## Fm-3m Mg2Si(111) on Cmcm La3TaO7(110)
r2SCAN+rVV10 results
work of separation: 1.42 J m⁻²
shortest nearest-neighbor distance across the interface: 1.95 Å
dipole potential step across the interface: 2.15 eV